At the an optimally tuned hybrid (PBE-based, with a spin-orbit correction) level, orthorhombic Ca10Se3F16 (Pmm2, #25) shows an offset of the lowest direct gap above the band gap, calculated with the optimally tuned hybrid of 0.04 eV.
According to r²SCAN, the (010) surface of NbTcB3 (Cmcm) has a surface energy per unit area of 2.35 J m⁻².
According to revTPSS, tetragonal NiCu3Zn2 (P4/mmm, #123) has a magnetization M of 0.00 μB/atom.
Experimentally, La2W3O12 (C2/c) has a formation enthalpy of -4540 kJ/mol. According to r2SCAN0, tetragonal La2W3O12 (P-421m, #113) has a ΔHf of -2.81 eV atom⁻¹.